Simulation summary

Calculations on the (11-20) surface of wurtzite BeSe (space group P63mc) (14.6 Å film) with rSCAN (remark: doubtful: it includes the strain energy of another functional's geometry) yield a surface energy of 0.49 J/m².

With r2SCAN meta-GGA, we obtain for a neutral Zn vacancy (site 1 of 5) in ZnS (space group Cm) (30-atom cell, S-rich) (remark: doubtful: it includes the strain energy of another functional's geometry) a formation energy of 2.57 eV.

Calculations on a 2D sheet of monoclinic AsPS3 (space group No. 14) (1-layer) with PBE+D3(BJ) yield an electron affinity of 3.74 eV.

With r2SCAN meta-GGA, we obtain for a neutral W vacancy in a sheet of TaWSe4 (36-atom cell, from the pure elements) a formation energy of 4.09 eV.

Calculations on orthorhombic AgZn2InSe4 (space group No. 42) with GGA-PBEsol yield a lattice constant a of 8.228 Å, a lattice constant b of 8.231 Å, a lattice constant c of 11.66 Å, a density of 5.630 g/cm³, a mean distance to the nearest neighbour of 2.490 Å and a mean distance from Ag to its 4 nearest neighbours of 2.586 Å.

Calculations on the (100) face of orthorhombic NbMoAs2 (space group No. 44) (slab thickness = 8.3 Å) with r2SCAN meta-GGA yield a calculated band gap of 0.00 eV.

Calculations on Ge3Si3N8 (space group Imm2) with SCAN yield a calculated widest gap near the Fermi level of 2.669 eV and a calculated gap between filled and empty levels of 2.669 eV.

Calculations on cubic ZnFe7 (space group No. 229) (well-separated dopants) with vdW-DF-C09 yield a density of states within about 0.4 eV of the Fermi level of 0.803 states/eV per atom, a spin polarisation near the Fermi level of 4.21 %, a net spin moment of the cell of 32.54 μB and a largest spin moment on one atom of 2.345 μB.

With GGA-PBEsol, we obtain for a neutral H interstitial in diamond-cubic Ge (space group Fd-3m) (32-atom cell) a density of states within about 0.4 eV of the Fermi level of 0.131 states/eV per atom.

With r2SCAN meta-GGA, we obtain for the (100) face of tetragonal LaPd2Sb2 (space group No. 129) (slab thickness = 9.3 Å) a work function of 4.20 eV.

With GGA-PBE, we obtain for a 2D sheet of In4BrCl3 (remark: doubtful: the cell and its end members may not have kept one structure) an energy of mixing from InCl and InBr as such sheets of 5.096 meV/atom.

With GGA-PBE, we obtain for orthorhombic Ga3NAs2 (space group No. 44) a volume of 19.1 Å³ per atom.